Computed values

We ran RPBE on rescaled r2SCAN geometries on Cl trapped at a vacancy of Al in NbAl3 (No. 139) (lowest-energy Al site) (remark: not checked against measurements) and found that its log10 of the vacancies per host atom needed to trap half of the Cl (100 °C) is -54.8, its log10 of the vacancies per host atom needed to trap half of the Cl (400 °C) is -30.5 and its log10 of the vacancies per host atom needed to trap half of the Cl (800 °C) is -19.2. We ran optB88-vdW//rev-vdW-DF2 on adsorbed CH2CO on Ni–Si-terminated NiSi(010) (lattice constants ordered b < a < c) (remark: the same calculation in rev-vdW-DF2 missed its lab check on binding energies) and found that its harmonic free energy of adsorption at 10 Pa (200 °C) is -1.10 eV, its harmonic free energy of adsorption at 10 Pa (300 °C) is -0.82 eV and its harmonic free energy of adsorption at 10 Pa (400 °C) is -0.54 eV. When the surface reaction CH3CCH2* → CH2CCH2* + H* over η2-CuAl(001) (Al/Cu termination, b < c < a setting) is calculated with rev-vdW-DF2 (remark: not checked against measurements), the reaction energy (each species adsorbed separately) is -0.35 eV. We ran RPBE on r2SCAN geometries on iron diffusion by exchange with a vacancy in ScAl (No. 221) (occupying the Al lattice site, associated with a missing Al atom) (remark: not checked against measurements) and found that its solute-vacancy binding energy (positive if they attract) is 0.05 eV. When hafnium-site antimony (SbHf) in ordered Hf0.5Zr0.5O2 (No. 7) (total magnetic moment 1 μB for q = -2 and 0 μB for q = -3, metastable configuration at q = -2) is calculated with DD-r2SCAN (remark: one charge is never the lowest (negative U); the same atoms are lower as another defect), the mass-weighted displacement ΔQ between the charge states (-2/-3) is 4.66 amu^½ Å and the largest displacement of an atom between the charge states (-2/-3) is 0.43 Å. When an In atom (bonded to 5 O; 3.96 Å from the defect) at interstitial H (charge +1; as a hydroxyl; nearest metals Zn at 2.4 Å, In at 2.6 Å, In at 2.8 Å, In at 2.8 Å and In at 3.4 Å) in amorphous In-Zn oxide (In:Zn = 2:1) is calculated with DFT (r2SCAN) (remark: such values missed their lab check, which had only other elements; a learned potential made the glass; includes a lasting rearrangement of the glass), the quadrupole coupling C_Q of ¹¹⁵In is 178 MHz and the field-gradient asymmetry η is 0.35. When the etch step (*Ge)2(*SiH)Ge• + HCl(g) → (*Ge)2(*SiH)GeCl + H(g) (the dangling bond taking Cl from HCl) on (100) surface of Si0.5Ge0.5 in the 2×1 reconstruction with one H at each end of every dimer (1.22 nm² supercell) is calculated with HSE06-D3(BJ)//r2SCAN+rVV10 (remark: its k-points omit Γ, so the gap may be too wide; one random arrangement of the alloy), the lowest unoccupied level of the slab (after the step, with any gaseous product gone, relative to vacuum) is -3.54 eV. When cleavage on the (110) plane of CaO (No. 225) (cleavage across an interplanar gap of 1.69 Å, exposing Ca and O atoms on each side) is calculated with DFT (r2SCAN), the rigid separation energy (at a rigid opening of 0.15 Å) is 0.089 J/m², the rigid separation energy (at a rigid opening of 0.3 Å) is 0.308 J/m², the rigid separation energy (at a rigid opening of 0.45 Å) is 0.602 J/m², the rigid separation energy (at a rigid opening of 0.6 Å) is 0.930 J/m², the rigid separation energy (at a rigid opening of 0.8 Å) is 1.372 J/m² and the rigid separation energy (at a rigid opening of 1.05 Å) is 1.882 J/m². When the recoil ejection of H from the surface of Ge(100)-(2×1), with one SH and one H on each dimer, and every SH on the same side of the row (kick along the outward normal to the H atom, which has 1 H-S bond to the surface and is outermost, 1.28 nm² cell at 0 K) is calculated with HSE06 on r2SCAN geometries (remark: the same calculation in r2SCAN missed its lab check on differences between elements' cohesive energies), the frozen-atom removal energy (to take neutral H far away with every atom frozen) is 3.77 eV. We ran DFT (LDA) on an SnS-type monolayer of Pb2STe (Pb and S above, Pb and Te below) (in a form with no polar shift, on its own relaxed lattice) (remark: not checked against measurements) and found that its energy relative to the polar form is 24.65 meV per 4-atom cell. When vacancy-compensated Mg-doped Pca2₁ Hf0.5Zr0.5O2, Mg on 3.12% of cation sites and vacancies on 1.56% of O sites ((001) layer under equibiaxial strain of +1%, one Zr16Hf15MgO63 special quasi-random cell, domain-wall-free polarization reversal through the tetragonal phase) is calculated with DFT (LDA) (remark: not checked against measurements), the energy of the reversed state relative to the start, with the dopants left in place is 9.1 meV per formula unit and the spontaneous polarization (half the charge switched along c) is 49.6 μC/cm². When the reaction Zr(cyclo[C(CH2)CHCHCHCH])* → Zr* + cyclo[C(CH2)CHCHCHCH]* on Al-terminated D023-ZrAl3(110) is calculated with optB88-vdW//rev-vdW-DF2 (remark: the same calculation in rev-vdW-DF2 missed its lab check; a much lower path may exist), the activation barrier from the adsorbed reactant is 2.48 eV.